Task: estimate the PET-OMat-S (machine-learned potential) result for Hf₄Zr₃ScAl₁₂ intermetallic [#1].
Answer: formation energy -0.46 eV/atom

Task: estimate the LDA result for Ni10Sn3 [P63/m] (remark: doubtful: it includes the strain energy of another functional's geometry).
Answer: formation energy -0.11 eV/atom

Q: What does TPSS give for K₂NaInI₄ (potassium sodium indium iodide) [#10]?
A: The formation energy is -1.26 eV/atom.

Q: What does r²SCAN+D4 give for Cd4ZnTe5 [I-4] (remark: doubtful: it includes the strain energy of another functional's geometry)?
A: The formation energy is -0.54 eV/atom.

Q: What does r²SCAN+SOC give for Au₃Zn₈ intermetallic [#12] (remark: doubtful: it includes the strain energy of another functional's geometry)?
A: The formation energy is -0.16 eV/atom.

Task: estimate the rSCAN result for Al₂In₂Se₃Te [#6] (remark: doubtful: it includes the strain energy of another functional's geometry).
Answer: formation energy -0.69 eV/atom

Q: What does AM05 give for Zr₅Rh₄Cu intermetallic [#123] (remark: doubtful: it includes the strain energy of another functional's geometry)?
A: The formation energy is -0.63 eV/atom.

Q: What does PBEsol give for Sc₃Zr₃MnBi₂ intermetallic [#189]?
A: The formation energy is -0.40 eV/atom.

Q: What does PBEsol give for IrCo₂Al₄ intermetallic [#65]?
A: The formation energy is -0.62 eV/atom.

Q: What does rev-vdW-DF2 give for a 2D sheet of RuSe₂ (ruthenium selenide) [#12] (1 layer)?
A: The formation energy is -0.24 eV/atom.

Q: What does PBEsol give for CGe₃Si₂Sn₂ [#35]?
A: The formation energy is 0.25 eV/atom.

Task: estimate the LDA result for IrRh₂Ni₂Al₅ intermetallic [#160] (remark: doubtful: it includes the strain energy of another functional's geometry).
Answer: formation energy -0.89 eV/atom

Q: What does PBEsol give for MgCd2Zn3Se6 [Cm]?
A: The formation energy is -0.71 eV/atom.

Task: estimate the PET-OMAD-S (machine-learned potential) result for BaAg₂In₂ intermetallic [#129].
Answer: formation energy -0.30 eV/atom

Q: What does rMS-RPBEl give for Co3NiMn4 [Im-3m] (remark: doubtful: it includes the strain energy of another functional's geometry)?
A: The formation energy is -0.17 eV/atom.

Q: What does r2SCAN give for Ba2Ru7O18 [P-1] (remark: doubtful)?
A: The formation energy is -1.51 eV/atom.

Q: What does PBEsol give for W₄Ni₃ intermetallic [#8]?
A: The formation energy is 0.20 eV/atom.

Task: estimate the r²SCAN+D3(BJ) result for Br₃Ca₄ClF₂H₂ [#42].
Answer: formation energy -2.57 eV/atom

Task: estimate the MACE-MPA-0 (machine-learned potential) result for YScIr intermetallic [#189].
Answer: formation energy -0.77 eV/atom

Q: What does SOGGA11 give for Cu₂InS₆Sn₂Y [#5] (remark: doubtful: it includes the strain energy of another functional's geometry)?
A: The formation energy is -0.65 eV/atom.

Task: estimate the PBEsol result for Sc₅Pd₄Au intermetallic [#123].
Answer: formation energy -0.88 eV/atom

Q: What does LDA give for Nb₂WRuO₈ (niobium tungsten ruthenium oxide) [#65] (remark: doubtful: it includes the strain energy of another functional's geometry)?
A: The formation energy is -2.50 eV/atom.

Task: estimate the r2SCAN result for MnCo₂Ga₃ intermetallic [#123].
Answer: formation energy -0.19 eV/atom

Task: estimate the MACE-MPA-0 (machine-learned potential) result for GeNi₄Si₃ [#36].
Answer: formation energy -0.45 eV/atom